We ran r2SCAN molecular dynamics on one impact of a neutral 50 eV Ar atom on single layer of MoS2 (approach at 75° from perpendicular, extrapolated incoming path passing two first-layer S atoms at 1.74 and 1.81 Å, target temperature 0 K) (remark: not checked against measurements; one trajectory, not a mean) and found that its off-normal exit angle of the reflected Ar projectile is 76 ° and its angular deflection of the scattered argon from its initial direction is 29 °.

When one impact of a neutral 25 eV Ar atom on amorphous SiO2 functionalized with 2.1 trimethylsilyloxy and 2.1 OH groups per nm² (normal incidence, aimed 0.1 Å from the highest Si atom, on a line passing 1.55 Å from an H 1.8 Å above the top and 1.67 Å from an H 1.9 Å above the top, slab at 0 K) is calculated with r2SCAN molecular dynamics (remark: not checked against measurements; one trajectory, not a mean; a learned potential made the glass), the off-normal exit angle of the reflected Ar projectile is 28 °, the angular deflection of the scattered argon from its initial direction is 152 ° and the exit angle of the CH3 ejected from the front (from the normal) is 12 degrees.